amorphous InGaZnO4 (cooled at 270 K/ps), O atom (bonded to 1 In and 2 Ga; 1.62 Å from the defect) at an O vacancy (charge +2; the missing O was bonded to 2 In and 1 Ga; nearest metals Ga at 1.9 Å, In at 2.4 Å, In at 2.6 Å, Ga at 3.5 Å and Ga at 3.5 Å) by r2SCAN (remark: not checked against measurements; a learned potential made the glass; without the cell's charged background, about 0.2 eV higher per unit of positive charge; with the core hole its sign may differ) → O 1s XPS binding energy shift (initial-state approximation) referenced to the mean of all O sites in the defect-free film 0.93 eV, defect-induced initial-state shift in the O 1s binding energy of the same atom 0.83 eV